Crystal; Symmetry; Method; Result
NaP2; C2/m; r²SCAN; "Na a-axis RMS displacement at 298 K 0.152 Å; rms vibrational amplitude of Na in the b direction at 298 K 0.159 Å; Na c-axis RMS displacement at 298 K 0.172 Å; P a-axis RMS displacement at 298 K 0.113 Å; rms vibrational amplitude of P in the b direction at 298 K 0.094 Å; P c-axis RMS displacement at 298 K 0.136 Å"
Sr₂Bi₂O₇; Imma; r²SCAN; "O a-axis RMS displacement at 298 K 0.088 Å; rms vibrational amplitude of O in the b direction at 298 K 0.107 Å; O c-axis RMS displacement at 298 K 0.093 Å"
Ba₂GaSnAs; P2₁/m; r²SCAN+rVV10; "Sn a-axis RMS displacement at 298 K 0.122 Å; rms vibrational amplitude of Sn in the b direction at 298 K 0.103 Å; Sn c-axis RMS displacement at 298 K 0.133 Å; As a-axis RMS displacement at 298 K 0.117 Å; rms vibrational amplitude of As in the b direction at 298 K 0.114 Å; As c-axis RMS displacement at 298 K 0.122 Å"
Cu2ZnF8; P21/c; r²SCAN; "F a-axis RMS displacement at 298 K 0.127 Å; rms vibrational amplitude of F in the b direction at 298 K 0.151 Å; F c-axis RMS displacement at 298 K 0.125 Å"
CaCrO₃; Pnma; r²SCAN+U; "O a-axis RMS displacement at 298 K 0.075 Å; rms vibrational amplitude of O in the b direction at 298 K 0.074 Å; O c-axis RMS displacement at 298 K 0.072 Å"
CuMnIn₂Te₄; I-42m; r²SCAN+rVV10; "Te c-axis RMS displacement at 298 K 0.166 Å; rms displacement of Te perpendicular to c at 298 K 0.152 Å"
RbLi₂Ga₂(BO₃)₃; P2/c; r²SCAN; "Rb a-axis RMS displacement at 298 K 0.155 Å; rms vibrational amplitude of Rb in the b direction at 298 K 0.141 Å; Rb c-axis RMS displacement at 298 K 0.119 Å; Li a-axis RMS displacement at 298 K 0.119 Å; rms vibrational amplitude of Li in the b direction at 298 K 0.100 Å; Li c-axis RMS displacement at 298 K 0.112 Å"
FePO4; Cmcm; r²SCAN+U; "Fe a-axis RMS displacement at 298 K 0.081 Å; rms vibrational amplitude of Fe in the b direction at 298 K 0.065 Å; Fe c-axis RMS displacement at 298 K 0.068 Å; P a-axis RMS displacement at 298 K 0.056 Å; rms vibrational amplitude of P in the b direction at 298 K 0.057 Å; P c-axis RMS displacement at 298 K 0.066 Å"
BaAgSF; P4/nmm; r²SCAN; "Ag c-axis RMS displacement at 298 K 0.140 Å; rms displacement of Ag perpendicular to c at 298 K 0.154 Å; Ba c-axis RMS displacement at 298 K 0.101 Å; rms displacement of Ba perpendicular to c at 298 K 0.094 Å; S c-axis RMS displacement at 298 K 0.111 Å; rms displacement of S perpendicular to c at 298 K 0.103 Å"
Na3Sr2TaO6; C2/m; r²SCAN; "Na a-axis RMS displacement at 298 K 0.134 Å; rms vibrational amplitude of Na in the b direction at 298 K 0.125 Å; Na c-axis RMS displacement at 298 K 0.112 Å; Sr a-axis RMS displacement at 298 K 0.070 Å; rms vibrational amplitude of Sr in the b direction at 298 K 0.070 Å; Sr c-axis RMS displacement at 298 K 0.099 Å"
TiNiGe; Pnma; r²SCAN; "Ge a-axis RMS displacement at 298 K 0.065 Å; rms vibrational amplitude of Ge in the b direction at 298 K 0.062 Å; Ge c-axis RMS displacement at 298 K 0.068 Å"
Sr3UZr2N6; C2/m; r²SCAN; "Sr a-axis RMS displacement at 298 K 0.070 Å; rms vibrational amplitude of Sr in the b direction at 298 K 0.070 Å; Sr c-axis RMS displacement at 298 K 0.068 Å; U a-axis RMS displacement at 298 K 0.050 Å; rms vibrational amplitude of U in the b direction at 298 K 0.049 Å; U c-axis RMS displacement at 298 K 0.053 Å"
Li₄Ba₃As₄; Immm; r²SCAN; "As a-axis RMS displacement at 298 K 0.097 Å; rms vibrational amplitude of As in the b direction at 298 K 0.101 Å; As c-axis RMS displacement at 298 K 0.103 Å"
Sr₂MgSb₂; Cmc2₁; r²SCAN+rVV10; "Sr a-axis RMS displacement at 298 K 0.108 Å; rms vibrational amplitude of Sr in the b direction at 298 K 0.122 Å; Sr c-axis RMS displacement at 298 K 0.136 Å; Mg a-axis RMS displacement at 298 K 0.103 Å; rms vibrational amplitude of Mg in the b direction at 298 K 0.116 Å; Mg c-axis RMS displacement at 298 K 0.129 Å"
Cu₂ScInO₄; P-3m1; r²SCAN; "O c-axis RMS displacement at 298 K 0.071 Å; rms displacement of O perpendicular to c at 298 K 0.082 Å"
GeB4O7; Pmn21; r²SCAN; "O a-axis RMS displacement at 298 K 0.062 Å; rms vibrational amplitude of O in the b direction at 298 K 0.064 Å; O c-axis RMS displacement at 298 K 0.062 Å"